First-principles data

When In$_{7}$Te in Fm$\bar{3}$m (+1.6% strain applied along the [111] axis) is calculated with r²SCAN (remark: doubtful: the k-mesh, or the interpolation on it, may be too coarse), the density of states within about 0.2 eV of the Fermi level is 0.353 states/eV per atom, the energy relative to the unstrained cell is 1.043 meV/atom and the uniaxial stress, positive in tension is 0.792 GPa.
We ran r²SCAN on PdCu$_{8}$ in I4/mmm (+2.4% strain applied along the [001] axis) (remark: doubtful: the k-mesh, or the interpolation on it, may be too coarse) and found that its density of states within about 0.2 eV of the Fermi level is 0.270 states/eV per atom.
We ran WC+SOC on Pd5AgSe in P4/mmm and found that its density of states within about 0.2 eV of the Fermi level is 0.490 states/eV per atom.
When FePt$_{6}$In in P4/mmm is calculated with r²SCAN, the density of states within about 0.2 eV of the Fermi level is 0.646 states/eV per atom, the spin polarisation near the Fermi level is 5.92 % and the largest spin moment on one atom is 3.582 μB.
We ran HSE06 on ZrNiSi$_{3}$ in P2/m and found that its density of states within about 0.2 eV of the Fermi level is 0.152 states/eV per atom.
When Nb$_{5}$Ge in P$\bar{6}$2m is calculated with OFR2, the density of states within about 0.2 eV of the Fermi level is 0.911 states/eV per atom.
When PtRhNiAl3 in P4mm (+2.4% uniaxial strain along [110], other dimensions held) is calculated with v2-sregTM, the density of states within about 0.2 eV of the Fermi level is 0.389 states/eV per atom.
When Sc5RhPt4 in P4/mmm is calculated with MS2, the density of states within about 0.2 eV of the Fermi level is 0.512 states/eV per atom.